transition-state theory with Eckart tunneling on CCSD(T)//ωB97X-D3(BJ) run on the gas-phase protolysis HfFI3 + HF → HfF2I2 + HI (remark: the same calculation in ωB97M-V missed its lab check on rates; its basis overbinds saddles with such heavy atoms, so the barrier is probably too low) finished: log₁₀ of the second-order rate constant (cm³ molecule⁻¹ s⁻¹) in the infinite-pressure limit at 100 °C = -13.7, log₁₀ of the second-order rate constant (cm³ molecule⁻¹ s⁻¹) in the infinite-pressure limit at 200 °C = -13.5, log₁₀ of the second-order rate constant (cm³ molecule⁻¹ s⁻¹) in the infinite-pressure limit at 300 °C = -13.3, log₁₀ of the second-order rate constant (cm³ molecule⁻¹ s⁻¹) in the infinite-pressure limit at 400 °C = -13.1
transition-state theory with Eckart tunneling on PBE0-D3(BJ)//ωB97X-D3(BJ) run on the gas-phase abstraction Rh(EtCp)(cod) + CH3 → Rh(cyclo[CH2CH2CHCHCH2CHCHCH])(EtCp) + CH4, cod: 1,5-cyclooctadiene (remark: not checked against measurements) finished: log₁₀ of the second-order rate constant (cm³ molecule⁻¹ s⁻¹) in the infinite-pressure limit at 100 °C = -15.4, log₁₀ of the second-order rate constant (cm³ molecule⁻¹ s⁻¹) in the infinite-pressure limit at 200 °C = -15.0, log₁₀ of the second-order rate constant (cm³ molecule⁻¹ s⁻¹) in the infinite-pressure limit at 300 °C = -14.7, log₁₀ of the second-order rate constant (cm³ molecule⁻¹ s⁻¹) in the infinite-pressure limit at 400 °C = -14.5
transition-state theory with Eckart tunneling on ωB97M-V//ωB97X-D3(BJ) run on the gas-phase protolysis Sn(CH3)2I2 + HI → Sn(CH3)I3 + CH4 (remark: this method missed its lab check on rates) finished: log₁₀ of the second-order rate constant (cm³ molecule⁻¹ s⁻¹) in the infinite-pressure limit at 100 °C = -30.3, log₁₀ of the second-order rate constant (cm³ molecule⁻¹ s⁻¹) in the infinite-pressure limit at 200 °C = -26.9, log₁₀ of the second-order rate constant (cm³ molecule⁻¹ s⁻¹) in the infinite-pressure limit at 300 °C = -24.6, log₁₀ of the second-order rate constant (cm³ molecule⁻¹ s⁻¹) in the infinite-pressure limit at 400 °C = -22.9
transition-state theory with Eckart tunneling on r2SCAN-D4//ωB97X-D3(BJ) run on the gas-phase protolysis Rh(acac)(cod) + (CH3)2NNH2 → Rh(CH3N(CH3)NH)(cod) + Hacac, Hacac: acetylacetone (enol), acac: acetylacetonate, cod: 1,5-cyclooctadiene (remark: the same calculation in ωB97M-V missed its lab check on rates) finished: log₁₀ of the second-order rate constant (cm³ molecule⁻¹ s⁻¹) in the infinite-pressure limit at 100 °C = -26.2, log₁₀ of the second-order rate constant (cm³ molecule⁻¹ s⁻¹) in the infinite-pressure limit at 200 °C = -24.1, log₁₀ of the second-order rate constant (cm³ molecule⁻¹ s⁻¹) in the infinite-pressure limit at 300 °C = -22.7, log₁₀ of the second-order rate constant (cm³ molecule⁻¹ s⁻¹) in the infinite-pressure limit at 400 °C = -21.6
transition-state theory with Eckart tunneling on PBE0-D3(BJ)//ωB97X-D3(BJ) run on gas-phase proton-transfer reaction Ir(OH)3F3 + H2O → Ir(OH)4F2 + HF (remark: the same calculation in ωB97M-V missed its lab check on rates; strong spin-orbit coupling is left out) finished: log₁₀ of the second-order rate constant (cm³ molecule⁻¹ s⁻¹) in the infinite-pressure limit at 100 °C = -34.0, log₁₀ of the second-order rate constant (cm³ molecule⁻¹ s⁻¹) in the infinite-pressure limit at 200 °C = -29.6, log₁₀ of the second-order rate constant (cm³ molecule⁻¹ s⁻¹) in the infinite-pressure limit at 300 °C = -26.6, log₁₀ of the second-order rate constant (cm³ molecule⁻¹ s⁻¹) in the infinite-pressure limit at 400 °C = -24.6
transition-state theory with Eckart tunneling on r2SCAN-D4//ωB97X-D3(BJ) run on the gas-phase ligand exchange Ti(N(CH3)2)2Cl2 + Si2H6 → TiH(N(CH3)2)Cl2 + CH3N(CH3)SiH2SiH3 (remark: not checked against measurements) finished: log₁₀ of the second-order rate constant (cm³ molecule⁻¹ s⁻¹) in the infinite-pressure limit at 100 °C = -23.7, log₁₀ of the second-order rate constant (cm³ molecule⁻¹ s⁻¹) in the infinite-pressure limit at 200 °C = -22.0, log₁₀ of the second-order rate constant (cm³ molecule⁻¹ s⁻¹) in the infinite-pressure limit at 300 °C = -20.9, log₁₀ of the second-order rate constant (cm³ molecule⁻¹ s⁻¹) in the infinite-pressure limit at 400 °C = -20.1
transition-state theory with Eckart tunneling on r2SCAN-D4//ωB97X-D3(BJ) run on gas-phase protolytic ligand exchange between MoI4 and (CH3)3CNH2 forming Mo((CH3)3CNH)I3 and HI (remark: the same calculation in ωB97M-V missed its lab check on rates) finished: log₁₀ of the second-order rate constant (cm³ molecule⁻¹ s⁻¹) in the infinite-pressure limit at 100 °C = -19.8, log₁₀ of the second-order rate constant (cm³ molecule⁻¹ s⁻¹) in the infinite-pressure limit at 200 °C = -18.8, log₁₀ of the second-order rate constant (cm³ molecule⁻¹ s⁻¹) in the infinite-pressure limit at 300 °C = -18.1, log₁₀ of the second-order rate constant (cm³ molecule⁻¹ s⁻¹) in the infinite-pressure limit at 400 °C = -17.6
transition-state theory with Eckart tunneling on ωB97M-V//ωB97X-D3(BJ) run on homogeneous gas reaction in which Pt(CH3)2 oxidatively adds PH3 to afford PtH(CH3)2(PH2) (remark: this method missed its lab check on rates; a lower saddle may exist; needs a change of spin, so may be far slower; may be far slower at low pressure; the pair may be trapped as a complex; a path in another spin may be far faster; strong spin-orbit coupling is left out) finished: log10 k (k in cm³ molecule⁻¹ s⁻¹, 100 °C, triplet path, high-pressure limit) = -27.6, log10 k (k in cm³ molecule⁻¹ s⁻¹, 200 °C, triplet path, high-pressure limit) = -24.3, log10 k (k in cm³ molecule⁻¹ s⁻¹, 300 °C, triplet path, high-pressure limit) = -22.1, log10 k (k in cm³ molecule⁻¹ s⁻¹, 400 °C, triplet path, high-pressure limit) = -20.5
transition-state theory with Eckart tunneling on ωB97M-V//ωB97X-D3(BJ) run on homogeneous gas reaction CrO2Cl2 + BCl3 → CrO(BCl2O)Cl3 (addition route) (remark: not checked against measurements; part of the path wasn't followed, so the barrier may be higher; may be far slower at low pressure) finished: log₁₀ of the second-order rate constant (cm³ molecule⁻¹ s⁻¹) in the infinite-pressure limit at 100 °C = -25.0, log₁₀ of the second-order rate constant (cm³ molecule⁻¹ s⁻¹) in the infinite-pressure limit at 200 °C = -22.9, log₁₀ of the second-order rate constant (cm³ molecule⁻¹ s⁻¹) in the infinite-pressure limit at 300 °C = -21.6, log₁₀ of the second-order rate constant (cm³ molecule⁻¹ s⁻¹) in the infinite-pressure limit at 400 °C = -20.6
transition-state theory with Eckart tunneling on PBE0-D3(BJ)//ωB97X-D3(BJ) run on abstraction reaction Cu(dmap)2 + OH -> Cu(CH3N(CH2)CH2CH(CH3)O)(dmap) + H2O (gas phase), dmap: 1-dimethylamino-2-propoxide (remark: not checked against measurements; spin-contaminated; overstated, as the saddle lies below the reactants) finished: log₁₀ of the second-order rate constant (cm³ molecule⁻¹ s⁻¹) in the infinite-pressure limit at 100 °C = -10.3, log₁₀ of the second-order rate constant (cm³ molecule⁻¹ s⁻¹) in the infinite-pressure limit at 200 °C = -11.0, log₁₀ of the second-order rate constant (cm³ molecule⁻¹ s⁻¹) in the infinite-pressure limit at 300 °C = -11.5, log₁₀ of the second-order rate constant (cm³ molecule⁻¹ s⁻¹) in the infinite-pressure limit at 400 °C = -11.9
transition-state theory with Eckart tunneling on CCSD(T)//ωB97X-D3(BJ) run on gas-phase proton-transfer reaction Ta(NH2)Br4 + NH3 → Ta(NH2)2Br3 + HBr (remark: the same calculation in ωB97M-V missed its lab check on rates; its basis overbinds saddles with such heavy atoms, so the barrier is probably too low) finished: log₁₀ of the second-order rate constant (cm³ molecule⁻¹ s⁻¹) in the infinite-pressure limit at 100 °C = -18.6, log₁₀ of the second-order rate constant (cm³ molecule⁻¹ s⁻¹) in the infinite-pressure limit at 200 °C = -17.6, log₁₀ of the second-order rate constant (cm³ molecule⁻¹ s⁻¹) in the infinite-pressure limit at 300 °C = -16.9, log₁₀ of the second-order rate constant (cm³ molecule⁻¹ s⁻¹) in the infinite-pressure limit at 400 °C = -16.4
transition-state theory with Eckart tunneling on PBE0-D3(BJ)//ωB97X-D3(BJ) run on gas-phase proton-transfer reaction Mo(CH3O)Cl3 + CH3OH → Mo(CH3O)2Cl2 + HCl (remark: the same calculation in ωB97M-V missed its lab check on rates; overstated, as the saddle lies below the reactants) finished: log₁₀ of the second-order rate constant (cm³ molecule⁻¹ s⁻¹) in the infinite-pressure limit at 100 °C = -13.4, log₁₀ of the second-order rate constant (cm³ molecule⁻¹ s⁻¹) in the infinite-pressure limit at 200 °C = -13.5, log₁₀ of the second-order rate constant (cm³ molecule⁻¹ s⁻¹) in the infinite-pressure limit at 300 °C = -13.7, log₁₀ of the second-order rate constant (cm³ molecule⁻¹ s⁻¹) in the infinite-pressure limit at 400 °C = -13.8
transition-state theory with Eckart tunneling on PW6B95-D3(BJ)//ωB97X-D3(BJ) run on gas-phase abstraction reaction between Zr(N(CH3)2)4 and CH3 producing Zr(CH3NCH2)(N(CH3)2)3 plus CH4 (remark: not checked against measurements) finished: log₁₀ of the second-order rate constant (cm³ molecule⁻¹ s⁻¹) in the infinite-pressure limit at 100 °C = -15.2, log₁₀ of the second-order rate constant (cm³ molecule⁻¹ s⁻¹) in the infinite-pressure limit at 200 °C = -14.8, log₁₀ of the second-order rate constant (cm³ molecule⁻¹ s⁻¹) in the infinite-pressure limit at 300 °C = -14.4, log₁₀ of the second-order rate constant (cm³ molecule⁻¹ s⁻¹) in the infinite-pressure limit at 400 °C = -14.1
transition-state theory with Eckart tunneling on PW6B95-D3(BJ)//ωB97X-D3(BJ) run on gas-phase formation of RhBrCl2 and BBr2Cl from RhCl3 and BBr3 via ligand exchange (remark: not checked against measurements; in ωB97M-V at 300 °C it's limited by collisions, so only an upper bound; a ground state's spin is unsure; a lower saddle may exist; overstated, as the saddle lies below the reactants) finished: log₁₀ of the second-order rate constant (cm³ molecule⁻¹ s⁻¹) in the infinite-pressure limit at 100 °C = -9.7, log₁₀ of the second-order rate constant (cm³ molecule⁻¹ s⁻¹) in the infinite-pressure limit at 200 °C = -9.6, log₁₀ of the second-order rate constant (cm³ molecule⁻¹ s⁻¹) in the infinite-pressure limit at 300 °C = -9.6, log₁₀ of the second-order rate constant (cm³ molecule⁻¹ s⁻¹) in the infinite-pressure limit at 400 °C = -9.6
transition-state theory with Eckart tunneling on ωB97M-V//ωB97X-D3(BJ) run on the gas-phase oxidative addition Rh(EtCp)(CO) + HF → RhH(EtCp)F(CO) (remark: this method missed its lab check on rates; may be far slower at low pressure) finished: log₁₀ of the second-order rate constant (cm³ molecule⁻¹ s⁻¹) in the infinite-pressure limit at 100 °C = -15.2, log₁₀ of the second-order rate constant (cm³ molecule⁻¹ s⁻¹) in the infinite-pressure limit at 200 °C = -14.9, log₁₀ of the second-order rate constant (cm³ molecule⁻¹ s⁻¹) in the infinite-pressure limit at 300 °C = -14.6, log₁₀ of the second-order rate constant (cm³ molecule⁻¹ s⁻¹) in the infinite-pressure limit at 400 °C = -14.4
transition-state theory with Eckart tunneling on PBE0-D3(BJ)//ωB97X-D3(BJ) run on gas-phase silyl group transfer between BBr3 and SiH2Cl2 producing BBr2SiHCl2 and HBr (remark: not checked against measurements) finished: log₁₀ of the second-order rate constant (cm³ molecule⁻¹ s⁻¹) in the infinite-pressure limit at 100 °C = -32.3, log₁₀ of the second-order rate constant (cm³ molecule⁻¹ s⁻¹) in the infinite-pressure limit at 200 °C = -28.6, log₁₀ of the second-order rate constant (cm³ molecule⁻¹ s⁻¹) in the infinite-pressure limit at 300 °C = -26.2, log₁₀ of the second-order rate constant (cm³ molecule⁻¹ s⁻¹) in the infinite-pressure limit at 400 °C = -24.4